crystal & symmetry & case & functional & remark & result \\
\hline
diamond cubic silicon & - & complex of a monovacancy and a monovacancy, net magnetization 1 μB (q = -1), 0 μB (q = -2) & DD-r2SCAN & the spin is unsure; may be a broken-symmetry spin state & mass-weighted displacement ΔQ between the charge states (-1/-2) 3.04 amu^½ Å; largest displacement of an atom between the charge states (-1/-2) 0.25 Å \\
Ag segregated at the Σ9 (114)[1-10] symmetric tilt grain boundary in fcc Cu & - & Cu substitutional site, 3.6 Å off the boundary plane, 1 solute/1.08 nm² & r2SCAN & this method missed its lab check & segregation energy from a substitutional site in bulk Cu (negative if bound) -0.15 eV \\
amorphous InGaZnO$_4$ with a low mass density of 5.53 g cm⁻³ & - & Ga atom (bonded to 4 O; 3.66 Å from the defect) (the lower in coupling of 2 such) at an O vacancy holding one H (charge +1; as H on metal; the missing O was bonded to 3 Ga and 1 Zn; nearest metals Ga at 2.1 Å, Zn at 2.2 Å, Ga at 2.4 Å, Ga at 2.5 Å and Ga at 3.1 Å) & LAK on r2SCAN geometries & such values missed their lab check; a learned potential made the glass; the structure isn't a minimum in HSE06 & quadrupole coupling C_Q of ⁷¹Ga -27.2 MHz \\
Mo(110) (clean surface) & - & reaction MoCp2H2 → MoH(C5H5)2* + H* (MoCp2H2 = bis(cyclopentadienyl)dihydridomolybdenum) at a full inhibitor layer of aniline (bound by aniline → C6H6N* + ½ H2; 2.6 per nm²), less one molecule per cell,, lateral cell area 1.54 nm², under 10 Pa of gas & transition-state theory on rev-vdW-DF2//r2SCAN+rVV10 & not checked against measurements; assumes that the H is carried off; with estimated vibrations & log10 of the net rate per site in s⁻¹, ignoring competing reactions (150 °C) 4.2; log10 of the net rate per site in s⁻¹, ignoring competing reactions (250 °C) 4.2; log10 of the net rate per site in s⁻¹, ignoring competing reactions (350 °C) 4.1 \\
Ti adatom on the Si/Ti-terminated (10-10) surface of Mn$_5$Si$_3$-type Ti$_5$Si$_3$ & - & without reconstruction, thermodynamically most stable termination & PBEsol & the same calculation in r2SCAN missed its lab check on pure metals' adatoms; uses lower magnetic states in which it wasn't relaxed & migration barrier (along [001]) 0.68 eV; activation energy of diffusion, formation plus migration (along [001], stoichiometric crystal at 300 °C) 1.14 eV; migration barrier (across [001]) 1.20 eV; activation energy of diffusion, formation plus migration (across [001], stoichiometric crystal at 300 °C) 1.66 eV \\
the gas-phase reaction Al(CH3CH(CH3)O)I2 → Al(CH3)I2 + CH3CHO & - & - & r2SCAN-D4//PBE0-D3(BJ) & not checked against measurements & reaction enthalpy at 298 K 161.5 kJ/mol \\
gas-phase reaction SnCl2(AsH3) → SnCl2 + AsH3 & - & - & ωB97M(2)//PBE0-D3(BJ) & not checked against measurements & bond dissociation enthalpy at 298 K 33.7 kJ/mol \\
amorphous multicomponent oxide with In, Ga and Zn cations in a mole ratio of 3:1:2 & - & In atom (bonded to 5 O and 1 H; to 5 O without the defect; 1.92 Å from the defect) at interstitial H (charge -1; as H on metal; nearest metals Zn at 1.7 Å, In at 1.9 Å, Ga at 2.4 Å, Zn at 3.2 Å and In at 3.3 Å) & HSE06 on r2SCAN geometries & such values missed their lab check, which had only other elements; a learned potential made the glass; usually not the lowest form at this charge & quadrupole coupling C_Q of ¹¹⁵In 129 MHz \\
lone Ir atom on a substrate-free pristine InSe single layer & - & - & RPBE on r2SCAN+rVV10 geometries & not checked against measurements; a trap on the path costs more to leave & barrier to pass through the sheet from where it lands 0.82 eV \\
hydroxylated monoclinic HfO2(-111), with 2.3 terminal OH and 2.3 bridging OH per nm² & - & surface Hf atom (bonded to 6 O, and to O of the adsorbate; 1.8 Å below the adsorbate-free surface's top heavy atom) beside intact adsorbed iPrOH, coverage 0.76 per nm² & PBEsol ΔSCF on r2SCAN+rVV10 geometries & its lab check passed, but had no case like this; less sure for a transition metal in a compound & core-level Hf 4f7/2 binding-energy shift (relative to the substrate's own line) 0.15 eV \\
single Ta atom on freestanding 1H-WSe$_2$ monolayer with an Se divacancy formed by removing the top and bottom Se atoms of one column & - & - & rev-vdW-DF2 on r2SCAN+rVV10 geometries & the same calculation in r2SCAN+rVV10 missed its lab check & binding energy (at its deepest site, against the free atom, positive if bound) 5.98 eV; energy relative to the free atom (at the transition state for passing through) -3.69 eV; energy relative to an adatom on the pristine sheet (at its deepest site) -4.16 eV; energy relative to an adatom on the pristine sheet (at the transition state for passing through) -1.87 eV \\
breaking of the Si-O bond in a cluster model of SiO$_2$, Si(OH)F$_2$-OSiH$_3$, on reaction with NH$_2$O⁻ in the aqueous phase & - & with 3 extra explicit water molecules and 1 M etchant, via an associative route & B3LYP-D4/C-PCM & this method missed its lab check & Gibbs energy rise at 25 °C (between the two points that set ωB97M-V's barrier) 74.5 kJ/mol \\
cyclo[CH$_2$CH$_2$CHCHCH](ads) on Al$_3$Sc(111), Al/Sc-terminated & - & - & rev-vdW-DF2 & this method missed its lab check & formation energy (against CH4(g) and H2(g)) 4.55 eV \\
aqueous reaction GeH$_3$-OH + HF$_2$⁻ (Ge–O bond scission) & - & with 3 extra explicit water molecules and 1 M etchant, via an associative route & PBE0-D3(BJ)/SMD//B3LYP-D4 & this method missed its lab check & Gibbs energy of the reactant complex relative to the separated reactants (25 °C) 17.7 kJ/mol; Gibbs energy of the intermediate relative to the separated reactants (adduct, 25 °C) 24.2 kJ/mol; Gibbs energy of the product complex relative to the separated reactants (25 °C) 13.5 kJ/mol \\
gaseous S2Cl2 & - & name: disulfur dichloride & ωB97M-V//ωB97X-D3(BJ) & not checked against measurements & vertical electron affinity 0.39 eV \\
adsorbed CO$_2$ on Si-terminated tetragonal WSi$_2$(112) & - & - & optB88-vdW//rev-vdW-DF2 & the same calculation in rev-vdW-DF2 missed its lab check & adsorption energy (negative if bound) -0.96 eV; formation energy (against H2O(g), CH4(g) and H2(g)) 0.91 eV \\
amorphous Al2O3 with 7.2 OH per nm² & - & reaction O-H* + MoF6 → O-MoF5* + HF at a full inhibitor layer of (dimethylamino)trimethylsilane (bound by SiMe3(NMe2) + H* → SiC3H9* + C2H7N; 2.7 per nm²), less one molecule per cell,, 1.11 nm² cell & r2SCAN+rVV10 & one patch of a glass that a learned potential made; the slab has a lower form & Bader charge of the reacting O atom at the transition state -1.21 e; Bader charge of the reacting H atom at the transition state 0.68 e; Bader charge of the reacting Mo atom at the transition state 3.13 e; Bader charge of the reacting F atom at the transition state -0.68 e \\
organosilicate glass (SiCOH) with one methyl group to three Si (modelled as Si30C10O55H30) & - & reaction Si-O + H2 → Si-H + H-O of one molecule with one Si-O bond, at one 1.61 Å bond picked as typical, with the attacked Si bonded to 4 O, and the leaving O to 2 Si at an angle of 132° to the bond & r2SCAN on r2SCAN+rVV10 geometries & barely checked against measurements; the glass is a bond-switching model; probably about 0.2 eV too low, to judge by coupled cluster on molecules & transition-state energy (relative to the free gas and the empty glass) 2.73 eV; activation barrier (from the molecule's lowest state beside the bond) 2.76 eV \\
LaNiPO & P4/nmm & r2SCAN structure & PBEsol + Boltzmann transport with a constant mean free path & the same calculation in r2SCAN missed its lab check; so anisotropic that a polycrystal's value can lie far from the mean; numerically unsure, as it hardly conducts in one direction & apparent carrier density from the size of the mean Hall coefficient at 295 K 28.9 ×10²² cm⁻³ \\
OH-terminated a-SiO$_2$, 4.1 OH/nm² & - & etch step (*O)2Si(OH)2 + HCl(g) → (*O)2SiCl(OH) + H2O(g) (HCl replacing OH), starting geometry around one Si atom: Si-O bonds of 1.60, 1.63, 1.64 and 1.64 Å, in a cell of 1.45 nm² & transition-state theory on r2SCAN+rVV10 & this method missed its lab check on barriers; one patch of a glass that a learned potential made; one site of one small amorphous model; the surface is metastable, as it has a lower form & log10 of the rate of crossing the barrier in s⁻¹ (from the gas at 1 Torr, per free site, 25 °C) -8.2; log10 of the rate of crossing the barrier in s⁻¹ (from the gas at 1 Torr, per free site, 250 °C) -3.6; log10 of the rate of crossing the barrier in s⁻¹ (from the gas at 1 Torr, per free site, 600 °C) -1.1; log10 of the rate constant of crossing the barrier in s⁻¹ (from the adsorbed state, 25 °C) -3.5; log10 of the rate constant of crossing the barrier in s⁻¹ (from the adsorbed state, 250 °C) 3.1; log10 of the rate constant of crossing the barrier in s⁻¹ (from the adsorbed state, 600 °C) 6.6 \\
tetragonal titanium trialuminide & I4/mmm & Al-rich by 0.2 at.%, D0_22 phase & RPBE + transition-state theory with r2SCAN vibrations & the same calculation in r2SCAN missed its lab check on diffusion in compounds; a lower path may exist & Arrhenius activation energy at 300 °C of the net-transport (not tracer) diffusivity of whole formula units (along c) 4.33 eV; log10 of the net-transport (not tracer) diffusivity of whole formula units in cm²/s at 100 °C (along c) -58.8; log10 of the net-transport (not tracer) diffusivity of whole formula units in cm²/s at 300 °C (along c) -38.6; log10 of the net-transport (not tracer) diffusivity of whole formula units in cm²/s at 400 °C (along c) -32.9 \\
bare monoclinic ZrO2(-111) & - & F atom (bonded to 2 Zr of the surface) of reacted hexafluorobutadiene (split into C4F4 (on O and Zr) and 2 × F (on Zr)), coverage 0.75 per nm² & HSE06 ΔSCF on r2SCAN+rVV10 geometries & its lab check passed, but had no case like this; other products may be lower & core-level F 1s binding energy (from the vacuum level of the adsorbate-free surface, calibrated to one measured line) 688.95 eV \\
gas-phase formation of B(CH$_3$)$_2$(OCHO) and CH$_4$ from B(CH$_3$)$_3$ and HCOOH by protonolysis & - & - & PW6B95-D3(BJ)//ωB97X-D3(BJ) & - & reaction enthalpy at 298 K -113.7 kJ/mol \\
gaseous CH3CH2CH2CH2CH2CH2NH & - & - & ωB97M-V//ωB97X-D3(BJ) & not checked against measurements & adiabatic electron affinity 0.68 eV \\
gas-phase reaction RhCp(CO)2 → RhCp(CO) + CO & - & - & PBE0-D3(BJ) & not checked against measurements; a ground state's spin is unsure & bond dissociation enthalpy at 298 K 239.1 kJ/mol; reaction entropy at 298 K and 1 bar 155 J/(mol K) \\
the bcc W(110) / C40 VSi2(0001) junction & - & listed from the bottom up, matched at 10:4 surface cells, strained by up to 0.5%, each crystal's close-packed rows turned from the last one's by 4° & r2SCAN & an idealized interface & interlayer spacing (between the lower W and the upper VSi2) 2.23 Å; shortest W-Si distance (between the lower W and the upper VSi2) 2.55 Å; shortest W-V distance (between the lower W and the upper VSi2) 2.64 Å \\
oxygen interstitial near the heterointerface of an amorphous SiO$_2$ film on amorphous InGaZnO$_4$ & - & 1.1 Å from interface 2 in a-InGaZnO$_4$, bonded to 3 In for q = +2 and to 1 Ga + 2 Zn for q = -2 & HISS & one site in one model; the defect moves or rebonds away from this site; not converged with the cell's size; the same calculation in HSE06 missed its lab check & transition level above valence band of amorphous InGaZnO4 (+2/+1) 1.08 eV; transition level above valence band of amorphous InGaZnO4 (0/-2) 2.41 eV \\
gas-phase reaction Zn(OiPr)2 → Zn(OH)(OiPr) + propene & - & - & r2SCAN-D4//PBE0-D3(BJ) & not checked against measurements & activation enthalpy at 298 K (one step) 232.2 kJ/mol \\
dissociative electron attachment to gas-phase (CF$_3$CO)$_2$O forming CF$_3$CO⁻ and CF$_3$CO$_2$ & - & parent molecule: trifluoroacetic anhydride & B2GP-PLYP-D3(BJ)//ωB97X-D3(BJ) & not checked against measurements & thermochemical threshold energy at 0 K 2.30 eV \\
gas-phase reaction Ru(PhEt)(chd) → Ru(PhEt) + chd & - & PhEt: ethylbenzene, chd: 1,3-cyclohexadiene & a collision-limit estimate on ωB97M(2)//PBE0-D3(BJ) with Lindemann falloff & not checked against measurements; far from the other functionals; the products need a change of spin & log10 of an upper bound on the rate constant in s⁻¹ (300 °C, in 100 Pa of N2) -15.6 \\
Co(0001) (clean surface) & - & reaction CoCp2 → Co(C5H5)* + C5H5* (CoCp2 = bis(cyclopentadienyl)cobalt) at a full inhibitor layer of aniline (bound by aniline → C6H6N* + ½ H2; 2.0 per nm²), less one molecule per cell,, lateral cell area 1.47 nm², under 10 Pa of gas & transition-state theory on optB88-vdW//r2SCAN+rVV10 & not checked against measurements; from a constrained structure, not a true saddle; with estimated vibrations & Arrhenius activation energy of the reaction from the adsorbed state (250 °C) 0.71 eV; log10 of the rate constant of the reaction from the adsorbed state in s⁻¹ (250 °C) 4.4; log10 of the reverse rate constant in s⁻¹ (250 °C) -3.9; log10 of the reaction probability per collision (250 °C) -1.8 \\
orthorhombic Au1 Ca1 In2 & Cmcm & r²SCAN meta-GGA geometry, axes labelled b, c, a from longest to shortest & r2SCAN + Boltzmann transport with a constant relaxation time & this method missed its lab check on Hall coefficients for a constant mean free path & ordinary weak-field Hall coefficient at 295 K (negative if electron-like) (field along a) 0.027 ×10⁻¹⁰ m³/C; ordinary weak-field Hall coefficient at 295 K (negative if electron-like) (field along b) 4.85 ×10⁻¹⁰ m³/C; ordinary weak-field Hall coefficient at 295 K (negative if electron-like) (field along c) 4.54 ×10⁻¹⁰ m³/C; ordinary weak-field Hall coefficient at 295 K (negative if electron-like) (averaged over directions) 3.14 ×10⁻¹⁰ m³/C \\